Formula, Symmetry, Theory, Result
Ca3CoIn3Sn2, #189, DFT-r2SCAN, atomic volume 24.7 Å^3/atom
Sr3TeS2, #71, DFT-HSE06, calculated minimum vertical gap between the valence and conduction bands 3.00 eV; calculated band-gap energy (incl. SOC) 2.53 eV; calculated minimum direct band gap with spin-orbit coupling 2.87 eV
TmCoGe2, #63, DFT-r2SCAN, CIE 1976 lightness 69; color coordinate a* 5; CIE b* -3; C* (CIELAB color) 5
VFeCoRu, Pmmm, DFT-r2SCAN, formation enthalpy -0.14 eV atom⁻¹
AgOF2, #5, r2SCAN+rVV10, bulk modulus divided by modulus of rigidity 2.02; longitudinal speed of sound 2.61 km s⁻¹; transverse speed of sound 1.43 km s⁻¹; average sound velocity 1.59 km s⁻¹; T_Debye 186 K; theoretical minimum κ_L 0.47 W/(m·K)
Ca2Rh3As4, Fmmm, DFT-r2SCAN, saturation magnetization 0.042 T; P(E_F) 39 %
Ca4SnP, #123, DFT-r2SCAN, formation enthalpy -0.88 eV atom⁻¹
NiPO4, #5, DFT-HSE06, largest magnitude of the magnetisation integrated over one Ni-centred atomic sphere 0.98 Bohr magnetons
Te2SO7, #31, DFT-HSE06, calculated electronic band gap 4.96 eV
FeCmO3, #62, r2SCAN+U shifted to the HSE06 gap, refractive index extrapolated to infinite wavelength 2.29; ε_∞ 5.26; refractive index at 589 nm 2.39; long-wavelength refractive-index anisotropy 0.029; birefringence (λ = 589 nm) 0.035; Abbe number 18
C14H14F3NO2, P-1, r2SCAN+rVV10, Bader volume averaged over C sites 8.7 Å^3; Bader volume averaged over H sites 6.2 Å^3; Bader volume averaged over O sites 16.8 Å^3; Bader volume averaged over N sites 10.4 Å^3; Bader volume averaged over F sites 15.0 Å^3
LaCoAl, #12, DFT-r2SCAN, minimum Co–Al interatomic distance 2.46 Å; minimum La–Co interatomic distance 2.54 Å
Ca2Fe2O7, #227, r2SCAN+U, Bader volume averaged over Ca sites 11.0 Å^3; Bader volume averaged over Fe sites 6.5 Å^3; Bader volume averaged over O sites 12.5 Å^3
Y(BH4)3, #226, DFT-r2SCAN, bulk modulus divided by modulus of rigidity 1.71; longitudinal speed of sound 6.51 km s⁻¹; transverse speed of sound 3.73 km s⁻¹; average sound velocity 4.15 km s⁻¹; T_Debye 566 K; theoretical minimum κ_L 1.6 W/(m·K)
Sc2ZrSi2, #127, DFT-r2SCAN, interband ε_2 at 3 eV 11; interband ε_2 at 5 eV 9.1
HfPt2Cu, #139, DFT-r2SCAN, plasma energy 5.04 eV; Fermi-surface rms average of v_F 6.55 ×10⁵ m/s; figure of merit ρ_0λ 13.5 ×10⁻¹⁶ Ω m²; lowest Drude plasma frequency 4.18 eV; largest principal plasma frequency 6.43 eV; resistivity scaling figure of merit ρλ for the best axis 8.29 ×10⁻¹⁶ Ω m²
Bi2FeTiO6, #14, r2SCAN+U, Bader volume averaged over Bi sites 16.5 Å^3; Bader volume averaged over Fe sites 9.4 Å^3; Bader volume averaged over Ti sites 6.8 Å^3; Bader volume averaged over O sites 12.4 Å^3
Sc(ClO4)2(OH)·H2O, P21/c, r2SCAN+rVV10, band gap pressure coefficient 75.8 meV/GPa; calculated hydrostatic deformation potential of the gap (dE_g/dlnV) -1.37 eV; calculated a_V (lowest direct gap) -1.39 eV; bulk modulus 18.1 GPa
YSbO4, #14, r2SCAN with spin–orbit coupling, valence-band spin-splitting energy 0.00 meV; valence-band linear Rashba/Dresselhaus spin-splitting coefficient 0.00 eV Å; conduction-band spin splitting 0.00 meV; conduction-band spin-splitting coefficient α 0.00 eV Å
SnGeF6, C2/m, DFT-r2SCAN, conduction-band effective mass 0.95 m_e
Sc3MgO, #63, DFT-r2SCAN, average Sc Bader charge 0.67 e; average Mg Bader charge -0.41 e; average O Bader charge -1.59 e
Ag2CoScF7, #74, r2SCAN+U, "band gap pressure coefficient 18.3 meV/GPa; calculated hydrostatic deformation potential of the gap (dE_g/dlnV) -1.35 eV; calculated a_V (lowest direct gap) -1.35 eV; volume dependence of the magnetic moment, ∂ln m/∂ln V 0.00; bulk modulus 73.9 GPa"
Ag3Ga5, #25, DFT-r2SCAN, real relative permittivity (n² − k²) at 633 nm -35; imaginary part of the dielectric function at 633 nm 18
KNa2PuBr6, R3, r2SCAN+U, E_above_hull 22 meV/atom; crystallographic density D_x 3.94 g/cm³
Sr2CaGa4, #71, DFT-r2SCAN, width of the hyperbolic frequency range 0.00 eV; mean imaginary dielectric constant ε₂ due to interband transitions at wavelengths of 800 to 2500 nm 20
Ag4Te2Se, C2/m, DFT-r2SCAN, per-atom electron population of the occupied Ag(4d) states 9.9; occupied Ag 4d band centre relative to E_F -4.42 eV; per-atom electron population of the occupied Te(5s) states 1.9; occupied Te 5s band centre relative to E_F -11.84 eV; per-atom electron population of the occupied Te(5p) states 4.4; occupied Te 5p band centre relative to E_F -3.39 eV
Cs3Na2UCl9, #164, r2SCAN+U, spin splitting between the valence band edges 0.08 eV; conduction band edge splitting ΔE_c between spin channels 0.91 eV
Zr10CuSn7, #162, DFT-r2SCAN, minimum Zr–Cu interatomic distance 2.75 Å; minimum Zr–Sn interatomic distance 2.83 Å; minimum Zr–Zr interatomic distance 2.96 Å
NaTlAc2Te4, #10, r2SCAN+rVV10, atomic volume 38.3 Å^3/atom
Cs2Ce2PaS6, C2/m, r2SCAN+rVV10, effective electron mass in the a direction 8.2 m_e; electron effective mass m_e* along the b direction 9.2 m_e
C11H15N5S, P-1, r2SCAN+rVV10, B_0 15 GPa
Ir3Ga2B, Pmm2, DFT-r2SCAN, Bader volume averaged over Ir sites 17.2 Å^3; Bader volume averaged over Ga sites 10.5 Å^3; Bader volume averaged over B sites 6.4 Å^3